Computed values

cobalt fluoride Co3F10 in P21, no. 4 by r²SCAN+U → crystallographic density Dx 3.83 g cm⁻³, formation energy ΔEcp relative to the most competing phases 24 meV atom⁻¹
TiCF7 in P2, no. 3 by r²SCAN+U+rVV10 → crystallographic density Dx 2.69 g cm⁻³, formation energy ΔEcp relative to the most competing phases 30 meV atom⁻¹
Mg4V3O7 in I4/mmm by r²SCAN+U → crystallographic density Dx 4.43 g cm⁻³, formation energy ΔEcp relative to the most competing phases 17 meV atom⁻¹
Fe3Ti2O8 in Cmc21 by r²SCAN+U → crystallographic density Dx 4.53 g cm⁻³, formation energy ΔEcp relative to the most competing phases 93 meV atom⁻¹
ZnNbN in P3m1 by DFT-r2SCAN → crystallographic density Dx 7.30 g cm⁻³, formation energy ΔEcp relative to the most competing phases 299 meV atom⁻¹, cohesion energy 4.82 eV per atom, N(EF) 0.49 per eV per atom
silver zinc tin sulfide Ag2ZnSnS3 in P1, no. 1 by r²SCAN+rVV10 → crystallographic density Dx 5.61 g cm⁻³, formation energy ΔEcp relative to the most competing phases 56 meV atom⁻¹, cohesion energy 3.41 eV per atom
mercury iridium oxide Hg3IrO6 in C2/c, no. 15 by DFT-r2SCAN → crystallographic density Dx 10.28 g cm⁻³, formation energy ΔEcp relative to the most competing phases 116 meV atom⁻¹, cohesion energy 2.99 eV per atom
cupric oxide in C2/c, no. 15 by r²SCAN+U → crystallographic density Dx 6.65 g cm⁻³ [measured: CuO (tenorite, C2/c): density = 6.4 g/cm³]
yttrium scandium zirconium phosphide Y2Sc2ZrP3 in P-1, no. 2 by r²SCAN+rVV10 → crystallographic density Dx 4.18 g cm⁻³, formation energy ΔEcp relative to the most competing phases 90 meV atom⁻¹, cohesion energy 5.53 eV per atom, N(EF) 0.37 per eV per atom
BaAuBi in F-43m by vdW-DF-cx → crystallographic density Dx 9.27 g cm⁻³, formation energy ΔEcp relative to the most competing phases 135 meV atom⁻¹, N(EF) 0.04 per eV per atom
CuZr2MoN4 in P-1 by DFT-r2SCAN → crystallographic density Dx 6.72 g cm⁻³, formation energy ΔEcp relative to the most competing phases 131 meV atom⁻¹, cohesion energy 6.09 eV per atom
indium niobium fluoride InNbF8 in P422, no. 89 by r²SCAN+rVV10 → crystallographic density Dx 5.06 g cm⁻³, formation energy ΔEcp relative to the most competing phases 73 meV atom⁻¹, cohesion energy 4.73 eV per atom
bismuth platinum iridium oxide BiPtIr2O6 in Cmmm, no. 65 by DFT-r2SCAN → crystallographic density Dx 12.06 g cm⁻³, formation energy ΔEcp relative to the most competing phases 81 meV atom⁻¹, cohesion energy 4.80 eV per atom, N(EF) 0.41 per eV per atom
BeGe2P2 in P2, no. 3 by r²SCAN+rVV10 → crystallographic density Dx 3.91 g cm⁻³, formation energy ΔEcp relative to the most competing phases 35 meV atom⁻¹, cohesion energy 4.06 eV per atom
bismuth copper oxide Bi2Cu2O5 in C2/c, no. 15 by r²SCAN+rVV10 → crystallographic density Dx 8.63 g cm⁻³, formation energy ΔEcp relative to the most competing phases 41 meV atom⁻¹, cohesion energy 4.15 eV per atom
Zr5C4Sb in Pmma, no. 51, treated as non-magnetic by DFT-r2SCAN → crystallographic density Dx 5.92 g cm⁻³, cohesion energy 6.97 eV per atom, N(EF) 0.333 per eV per atom
Li2Mg4BiSbTe2 in Cm by r²SCAN+rVV10 → crystallographic density Dx 4.07 g cm⁻³, formation energy ΔEcp relative to the most competing phases 24 meV atom⁻¹, cohesion energy 2.84 eV per atom
zinc zirconium oxide Zn3ZrO5 in Pc, no. 7, treated as non-magnetic by DFT-r2SCAN → crystallographic density Dx 5.85 g cm⁻³, cohesion energy 4.99 eV per atom
YMo2N5 in P-1 by DFT-r2SCAN → crystallographic density Dx 6.39 g cm⁻³, formation energy ΔEcp relative to the most competing phases 86 meV atom⁻¹, cohesion energy 5.69 eV per atom, N(EF) 0.21 per eV per atom
Nb3N2 in C2/m by DFT-r2SCAN → crystallographic density Dx 8.23 g cm⁻³, formation energy ΔEcp relative to the most competing phases 55 meV atom⁻¹, cohesion energy 6.89 eV per atom, N(EF) 0.42 per eV per atom
PaNiAg4 in P2/m by DFT-r2SCAN → crystallographic density Dx 11.41 g cm⁻³, formation energy ΔEcp relative to the most competing phases 32 meV atom⁻¹, cohesion energy 3.83 eV per atom, N(EF) 0.53 per eV per atom
CaAlSn5 intermetallic in R-3m, no. 166 by DFT-r2SCAN → crystallographic density Dx 5.01 g cm⁻³, formation energy ΔEcp relative to the most competing phases 43 meV atom⁻¹, cohesion energy 3.33 eV per atom, N(EF) 0.12 per eV per atom
lanthanum scandium arsenide La3ScAs4 in P-3m1, no. 164 by r²SCAN+rVV10 → crystallographic density Dx 5.84 g cm⁻³, formation energy ΔEcp relative to the most competing phases 58 meV atom⁻¹, cohesion energy 5.36 eV per atom, N(EF) 0.07 per eV per atom
Mg5O3 in P4/nmm by DFT-r2SCAN → crystallographic density Dx 2.83 g cm⁻³, formation energy ΔEcp relative to the most competing phases 30 meV atom⁻¹, cohesion energy 4.33 eV per atom, N(EF) 0.10 per eV per atom